Simulation summary

1. HfCp2Cl2 adsorbed on bare Cu(111), adsorbed as the whole molecule, 1.14 per square nanometre: rev-vdW-DF2 minimum Cl-Cu distance between adsorbate Cl and surface Cu 2.56 Å